DFT results

Formula & Symmetry & Theory & Result \\
\hline
Cu$_{3}$Ir intermetallic & Pm$\bar{3}$m & PET-OMat-S (machine-learned potential) & isotropic shear modulus μ (Hill approximation) 51.84 GPa; E$_{Hill}$ 141.9 GPa; highest phonon frequency at q = 0 for the cell used in the calculation 231.5 1/cm; enthalpy of mixing ΔH$_{mix}$ with respect to pure Fm$\bar{3}$m iridium and Fm$\bar{3}$m copper 113.3 meV per atom; Poisson's ratio (Voigt–Reuss–Hill average) 0.369; v$_{L}$ (polycrystal) 4.446 km/s \\
Fe$_{2}$Co$_{5}$ intermetallic & C2/m & PET-OMat-S (machine-learned potential) & isotropic shear modulus μ (Hill approximation) 62.71 GPa; E$_{Hill}$ 168.0 GPa; Poisson's ratio (Voigt–Reuss–Hill average) 0.340; v$_{L}$ (polycrystal) 5.460 km/s; speed of sound (shear waves, polycrystal) 2.689 km/s; Debye temperature from elastic constants 402.8 K \\
GeBi2Se2Te2 & R3m & LDA & isotropic shear modulus μ (Hill approximation) 27.72 GPa; E$_{Hill}$ 68.81 GPa; C$_{11}$ 93.51 GPa; C$_{12}$ 24.37 GPa; C$_{13}$ 29.75 GPa; C$_{33}$ 54.47 GPa \\
Sc$_{2}$PCl$_{3}$ & P4/mmm & PET-MAD-S 1.6 (machine-learned potential) & isotropic shear modulus μ (Hill approximation) 42.81 GPa; E$_{Hill}$ 106.0 GPa; C$_{11}$ 152.4 GPa; C$_{12}$ 27.39 GPa; C$_{13}$ 11.85 GPa; C$_{33}$ 200.3 GPa \\